crystal  space group  case  functional  remark  result
Ti2SiO  #160  -  LDA+U  -  electronic density of states near the Fermi level (within about 0.2 eV) 0.679 states/eV per atom; average electron speed at the Fermi level 2.472 10⁵ m/s
Ti4PN2S  P-6m2  -  optB88-vdW  -  electronic density of states near the Fermi level (within about 0.2 eV) 0.409 states/eV per atom
FeSi-type RhSn  -  -  HSE03  -  electronic density of states near the Fermi level (within about 0.2 eV) 0.213 states/eV per atom
BaAuZn2  R-3m  -  PBEsol  -  electronic density of states near the Fermi level (within about 0.2 eV) 0.685 states/eV per atom; average electron speed at the Fermi level 5.168 10⁵ m/s; polycrystalline shear modulus in the Voigt-Reuss-Hill approximation 16.22 GPa; E_VRH 44.06 GPa; C11 110.2 GPa; C12 55.43 GPa
BaMgAlSn2  #119  applied [001]–[100] shear of +1.5%  LDA  -  electronic density of states near the Fermi level (within about 0.2 eV) 0.410 states/eV per atom
La2Y2PSbBi2  P2/m  -1.2% biaxial strain in the (100) plane  r2SCAN+SOC  -  electronic density of states near the Fermi level (within about 0.2 eV) 0.150 states/eV per atom
Ba2N2Br  #15  uniaxial [100] strain of -2.4%, laterally clamped  HISS  -  electronic density of states near the Fermi level (within about 0.2 eV) 0.145 states/eV per atom; elastic strain energy 3.260 meV per atom; uniaxial stress (tension positive) -1.778 GPa
NbWMo  P3m1  -  rev-vdW-DF2  -  electronic density of states near the Fermi level (within about 0.2 eV) 0.504 states/eV per atom; average electron speed at the Fermi level 7.616 10⁵ m/s
CoAuCu  P3m1  +3% biaxial strain in the (11-20) plane  PBEsol+SOC  -  electronic density of states near the Fermi level (within about 0.2 eV) 0.986 states/eV per atom; maximum local spin moment 1.780 Bohr magnetons; magnitude of the largest atomic orbital magnetic moment 0.124 Bohr magnetons
ScPdCoGa  #216  -  PBEsol  not the ground state  electronic density of states near the Fermi level (within about 0.2 eV) 0.576 states/eV per atom; average electron speed at the Fermi level 3.905 10⁵ m/s; degree of spin polarisation around EF -1.47 %; polycrystalline shear modulus in the Voigt-Reuss-Hill approximation 42.87 GPa; E_VRH 117.2 GPa; C11 171.5 GPa
InSn  #12  -  HSE06  doubtful: differences from other cells or methods may come from unequal k-meshes, smearings or other settings  electronic density of states near the Fermi level (within about 0.2 eV) 0.461 states/eV per atom; average electron speed at the Fermi level 12.70 10⁵ m/s
ZrSi2-type HfGe2  -  -4.5% biaxial strain parallel to (010)  r2SCAN+SOC  -  electronic density of states near the Fermi level (within about 0.2 eV) 0.283 states/eV per atom; elastic strain energy 62.30 meV per atom; half-trace of the in-plane stress tensor (compression negative) -13.44 GPa